Simulation summary

| Compound | Space group | Case | Theory | Remark | Computed E$_g$^QP (G₀W₀) [eV] | expt. |
|---|---|---|---|---|---|---|
| CsLi2NdAs2 | P-3m1, trigonal | - | G₀W₀@r²SCAN | 4f levels left out | 1.67 | - |
| cubic K$_3$TeF | Pm$\bar{3}$m | - | G₀W₀@r²SCAN | - | 4.70 | - |
| monoclinic Ga$_9$Sb$_2$IO$_{20}$F$_4$ | C2/m | - | G₀W₀@r²SCAN | - | 3.12 | - |
| orthorhombic CsMgScS$_3$ | Cmcm | - | G₀W₀@r²SCAN | - | 4.13 | - |
| rhombohedral PbSb$_2$(PO$_4$)$_2$(P$_2$O$_7$)$_2$ | R$\bar{3}$ | - | G₀W₀@r²SCAN | - | 3.47 | - |
| K3Ba2TaO6 | C2/m | - | G₀W₀@r²SCAN | - | 5.05 | - |
| trigonal Ga$_2$AlGe$_3$As$_3$O$_{18}$ | P312 | - | G₀W₀@r²SCAN | - | 4.89 | - |
| tetragonal Zn$_2$PI | I$\bar{4}$2d | - | G₀W₀@r²SCAN | - | 3.07 | - |
| Hg3CdSn4(BO3)8 | R-3 | - | G₀W₀@r²SCAN | - | 4.47 | - |
| monoclinic Na$_2$(NH$_3$)$_2$Te | C2/m | - | G₀W₀@r²SCAN | - | 3.99 | - |
| 2H-SiC | P63mc | against: water | G₀W₀@r²SCAN | - | 3.51 | band gap = 3.2 eV (2H) |
| orthorhombic ordered GeSe$_{1.5}$S$_{0.5}$ | I2$_1$2$_1$2$_1$ | - | G₀W₀@r²SCAN | - | 2.29 | - |